{"formula": "Ge3Si4C3", "sg": "Cm", "case": "under biaxial strain of +1.5% in the (100) plane", "xc": "AM05", "density of states within about 0.2 eV of the Fermi level [states/eV per atom]": 0.094}
{"formula": "K2BaIrO5", "sg": "Immm", "case": "at 8 GPa", "xc": "r²SCAN-L", "density of states within about 0.2 eV of the Fermi level [states/eV per atom]": 0.636}
{"formula": "Cr4CoNiB4", "sg": "Pmmm", "xc": "OFR2", "density of states within about 0.2 eV of the Fermi level [states/eV per atom]": 0.674}
{"formula": "Ba2AgIn7", "sg": "P-4m2", "xc": "r2SCAN", "density of states within about 0.2 eV of the Fermi level [states/eV per atom]": 0.361}
{"formula": "Sc2Rh6B", "sg": "Fm-3m", "xc": "PBEsol", "density of states within about 0.2 eV of the Fermi level [states/eV per atom]": 0.607}
{"formula": "V3N", "sg": "P-6m2", "xc": "PBEsol+SOC", "density of states within about 0.2 eV of the Fermi level [states/eV per atom]": 1.073}
{"formula": "Sc4PdAg2Ga", "sg": "R-3m", "xc": "LAK", "density of states within about 0.2 eV of the Fermi level [states/eV per atom]": 0.698}
{"formula": "Zr6RuRh", "sg": "I4/mmm", "case": "-3.6% equibiaxial strain in (001), other strain components zero", "xc": "r²SCAN+rVV10", "density of states within about 0.2 eV of the Fermi level [states/eV per atom]": 0.768, "energy relative to the unstrained cell [meV/atom]": 52.13, "mean in-plane stress, positive in tension [GPa]": -12.36}